DFT results

crystal  system  theory  remark  result
monoclinic HfO₂  silicon replacing hafnium complexed with an oxygen vacancy defect (Si_Hf–Vac_O), oxygen site having 3 hafnium neighbours, mean distance 2.08 Å, excess of spin-up over spin-down worth 0 μB at charge 0 and 1 μB at charge -1  HISS  one vibration describes it poorly; the carrier changes its orbital on the way; from an extrapolated curve; such barriers missed their lab check, and real ones can be far lower  classical barrier for electron capture at charge state 0 (configuration-coordinate diagram) 0.05 eV
c-Si  substitutional platinum impurity complexed with lithium at an interstitial site (Pt_Si–Liᵢ), total magnetic moment 0 μB for q = +1 and 1 μB for q = 0  HISS  the spin is unsure; from an extrapolated curve; such barriers missed their lab check, and real ones can be far lower  classical barrier for electron capture at charge state +1 (configuration-coordinate diagram) 1.15 eV